Computed values

Calculations on the hydrogen–nitrogen complex (H_i–N_i) in monoclinic HfO2 (P21/c) (net spin 1 μB at charge +1 and 0 μB at charge 0, in a metastable form at charge +1) with DFT-r2SCAN (remark: one charge is never the lowest (negative U); from an extrapolated curve; such barriers missed their lab check, and real ones can be far lower) yield a Marcus-theory energy barrier to electron capture, initial charge +1 of 1.25 eV.
With DFT-r2SCAN, we obtain for an O atom (bonded to 3 Ga; 2.68 Å from the defect) at an O vacancy holding one H (charge -1; as H on metal; the missing O was bonded to 1 In, 1 Ga and 2 Zn; nearest metals Ga at 1.9 Å, Zn at 2.0 Å, In at 2.2 Å, Zn at 2.7 Å and Ga at 3.5 Å) in low-density a-InGaZnO4 (ρ = 5.53 g/cm³) (remark: such values missed their lab check; a learned potential made the glass; it may ionize in a larger cell; metals trap two of the electrons, and in HSE06 such forms are almost never as stable as charge +1) a ¹⁷O quadrupolar coupling constant C_Q of 5.15 MHz and an EFG tensor asymmetry of 0.29.
Calculations on the chlorine–oxygen complex (Cl_O–O_i) in corundum (Al2O3) (in its lowest form at each charge) with DD-r²SCAN (remark: not checked against measurements) yield an Ω_rel for q = +1 with EF at the valence-band maximum of 20.9 Å3, a relaxation volume ΔV_rel of the +1 charge state, Fermi energy at the conduction band edge of 29.0 Å3, a slope of defect formation energy vs. (001) biaxial tensile strain, charge state +1, Fermi level at VBM of -532 meV/%, a lowest slope of formation energy vs. tensile strain among defect orientations, uniaxial stress along [100], charge +1, Fermi level at the valence band maximum of -259 meV/% and an upper limit over orientations of the formation energy vs. tensile strain slope, uniaxial stress along [100], charge +1, Fermi energy at the valence band edge of -114 meV/%.
With B2GP-PLYP-D3(BJ)//ωB97X-D3(BJ), we obtain for the reaction RuI2(CO)3(g) + e⁻ → RuI2(CO)2⁻(g) + CO⁺(g) + e⁻ (remark: not checked against measurements) a thermochemical reaction threshold ΔE(0 K) of 12.23 eV.
With RPBE//r²SCAN+rVV10, we obtain for the removal of one surface atom as SiF2(g) on Si(111) with a full top-site H termination (one H per top Si atom) after adsorbing 2.6 HF per nm² (1.15 nm² cell) (remark: not checked against measurements; a rebuilt layer, which a real surface needn't reach; an upper bound) an E_removal (easiest site found, any ligands from the surface) of 1.52 eV.
Calculations on TiO2 in the rutile structure with Ge occupying 1 of the Ti sites in 8 formula units ((001) film at +2% biaxial strain, space group P1, the ideal rutile cell's axes a ≤ b) with DFT-PBEsol (remark: the same calculation in PBEsol on the r2SCAN+rVV10 structure missed its lab check) yield an a-axis high-frequency permittivity ε∞ of 6.41, an ε∞ (E ∥ b) of 6.43 and an ε∞ (E ∥ c) of 8.06.
With DFT-r2SCAN, we obtain for La_i migration in sinoite (Si2N2O) (path: the lowest for long-range travel along one line, charge +3) (remark: not checked against measurements) a diffusion energy barrier of 1.63 eV, a migration volume (positive if pressure raises the barrier) of 0.4 Å3, a biaxial strain sensitivity of the activation energy for migration, (001) plane, tension positive of -35 meV/% and a strain sensitivity of the diffusion (migration) barrier, ∂Em/∂ε, uniaxial stress along [100], tension positive of 15 meV/%.
Calculations on the reaction TaCp(CO)4(g) + 2 SiH4(g) → TaSi2(s) + 5/3 CH3CHCH2(g) + 4 CO(g) + 3/2 H2(g) with ωB97M-V with measured sublimation enthalpies and rev-vdW-DF2's formation energy of the solid (remark: this method missed its lab check) yield a ΔH_298K for the reaction of -0.81 eV.
Calculations on a germanium substitutional on nitrogen (GeN) in wurtzite GaN (P63mc) (net spin 1 μB at charge +4 and 2 μB at charge +3, in a metastable form at charge +4) with DFT-r2SCAN (remark: it has rearranged away from the named sites; one charge is never the lowest (negative U); the same atoms are lower as another defect; the spin is unsure; a lower electronic state was found; one vibration describes it poorly; one charge would lose its carrier to a band; such barriers missed their lab check, and real ones can be far lower) yield a classical activation energy for hole capture at charge +3, from the CC diagram of 0.54 eV.
With r²SCAN+rVV10, we obtain for Hf(NEtMe)4 adsorbed on bare Ir(111) (coverage 0.63 per nm², intact) a sum of the net atomic Bader charges over the adsorbate of 0.49 e and a work function shift upon adsorption of -1.49 eV.
Calculations on polar orthorhombic (Pca2_1) ZrO2, Al on 6.25% of cation sites, Gd on 6.25% of cation sites, compensating O vacancies on 3.12% of O sites (stress-free, one quasi-random Zr28Al2Gd2O62 cell, single domain, axis 1 the long one and 3 along the polarization as counted from fluorite) with r²SCAN+rVV10 (remark: not checked against measurements; a more distorted form of the stress-free polar phase is lower) yield an elastic stiffness coefficient c44 (Voigt notation) of 72 GPa, an elastic stiffness coefficient c55 (Voigt notation) of 53 GPa and an elastic stiffness coefficient c66 (Voigt notation) of 97 GPa.
With RPBE, we obtain for Rh (Fm-3m) (in tension along [110], other stresses relaxed) a true tensile stress σ at ε = 1% of 3.59 GPa, a true tensile stress σ at ε = 2.5% of 8.22 GPa, a true tensile stress σ at ε = 5% of 13.9 GPa, a true tensile stress σ at ε = 7.5% of 17.0 GPa, a true tensile stress σ at ε = 8.8% of 17.7 GPa and a true tensile stress σ at ε = 10% of 17.9 GPa.
With vdW-DF2, we obtain for benzene adsorbed on bare NiAl(110) (coverage 1.08 per nm², intact) (remark: the same calculation in r2SCAN+rVV10 missed its lab check) an adsorption energy E_ads (negative = exothermic) of -0.39 eV.
With PBE0-D3(BJ), we obtain for the gas-phase reaction AlBr3(AsH3) → AlBr3 + AsH3 (remark: this method missed its lab check) a BDE at 298 K of 67.4 kJ/mol and an entropy change of the reaction at 298 K and 1 bar of 142 J/(mol K).
Calculations on the reaction Ti(N(CH3)2)3(NH3)(Cp)* → Ti(N(CH3)2)3(Cp)* + NH3* on N/Ti-terminated TiN(100) with harmonic transition-state theory on optB88-vdW//rev-vdW-DF2 (remark: the same calculation in rev-vdW-DF2 missed its lab check on barriers; only an estimate, as no saddle converged) yield a lg(k_fwd/s⁻¹) at 200 °C of 9.9, a lg(k_fwd/s⁻¹) at 300 °C of 10.4, a lg(k_fwd/s⁻¹) at 400 °C of 10.8 and a log10 of the reverse reaction rate per site in s⁻¹ at unit coverages and 300 °C of 7.1.
With harmonic transition-state theory on RPBE//rev-vdW-DF2, we obtain for the reaction CH3C* + O* → CH2C* + OH* on the Ru(10-11) surface a log10 of the forward rate constant in s⁻¹ at 200 °C, per site at unit coverages of -3.0, a log10 of the forward rate constant in s⁻¹ at 300 °C, per site at unit coverages of -0.3, a log10 of the forward rate constant in s⁻¹ at 400 °C, per site at unit coverages of 1.6 and a log10 of the reverse reaction rate per site in s⁻¹ at unit coverages and 300 °C of 6.9.
Calculations on substitutional Ag on the W site in freestanding 2H-WS2 monolayer with DFT-HSE06 (remark: such sites, shapes and spins missed their lab check) yield an Ag–S bond length to the nearest neighbor (q = -1) of 2.53 Å, a net atomic charge of Ag from Bader analysis, charge state -1 of 0.42 e, an Ag–S bond length to the nearest neighbor (q = -2) of 2.60 Å and a net atomic charge of Ag from Bader analysis, charge state -2 of 0.43 e.
Calculations on the gas-phase reaction RhCl(PF3)2 → RhCl(PF3) + PF3 with RPBE//PBE0-D3(BJ) (remark: not checked against measurements; spin-orbit coupling is treated only roughly; a ground state's spin is unsure) yield a ΔrH(298 K) of 182.3 kJ/mol.
Calculations on the gas-phase ligand-exchange reaction WF6 + Al(CH3)2Cl → WClF5 + Al(CH3)2F with transition-state theory with Eckart tunneling on ωB97M-V//ωB97X-D3(BJ) (ωB97X-V for some structures) (remark: not checked against measurements) yield a log10 per-collision reaction probability (HPL, 100 °C) of -9.3, a log10 per-collision reaction probability (HPL, 200 °C) of -8.4, a log10 per-collision reaction probability (HPL, 300 °C) of -7.8 and a log10 per-collision reaction probability (HPL, 400 °C) of -7.4.
With HSE06 on r²SCAN geometries, we obtain for an O atom (bonded to 2 In and 1 Ga; to 3 In and 1 Ga without the defect; 3.63 Å from the defect) at an O vacancy holding one H (charge +1; as H on metal; the missing O was bonded to 2 In and 1 Ga; nearest metals Ga at 1.9 Å, In at 2.2 Å, In at 2.4 Å, Ga at 3.0 Å and Ga at 3.4 Å) in amorphous In-Ga oxide (In:Ga = 1:2) (remark: such values missed their lab check; a learned potential made the glass) a ¹⁷O quadrupolar coupling constant C_Q of 5.45 MHz.
Calculations on an H atom (neighbours Zn at 1.77 Å (which has 4 O), Zn at 1.83 Å (3 O); nearest O at 2.49 and 2.50 Å) with the most spin in its sphere at interstitial H (charge 0; as H on metal; nearest metals Zn at 1.8 Å, Zn at 1.8 Å, Zn at 2.6 Å, Zn at 2.7 Å and Zn at 3.1 Å) in amorphous Ga-Zn mixed oxide with a molar Ga-to-Zn ratio of 1:5 with LAK on r²SCAN geometries (remark: a learned potential made the glass; the structure isn't a minimum in HSE06; this form is never the stable one in HSE06) yield an A_iso(¹H) of 605 MHz, a smallest-magnitude principal value of the ¹H hyperfine tensor of 603 MHz, a ¹H hyperfine coupling tensor principal component (intermediate in magnitude) of 605 MHz and a ¹H hyperfine interaction along the principal axis of strongest coupling of 607 MHz.
With optB88-vdW//rev-vdW-DF2, we obtain for CH* on W(110) (remark: the same calculation in rev-vdW-DF2 missed its lab check) a formation energy referenced to gas-phase CH4 and H2 of -0.05 eV.
With PBE0-D3(BJ)//ωB97X-D3(BJ), we obtain for the gas-phase dissociative electron attachment e⁻ + Nb(vinyl)F4 → NbF4⁻ + C2H3 (remark: not checked against measurements) a thermochemical reaction threshold ΔE(0 K) of 1.28 eV.
With RPBE on rescaled r²SCAN geometries, we obtain for a free-standing [111] NW (diameter 0.93 nm) of intermetallic Al3Sc (Pm-3m) (28 atoms per repeat, as Al21Sc7) (remark: run without spin, though it may be magnetic) a density of states at the Fermi level of 0.625 states/(eV atom).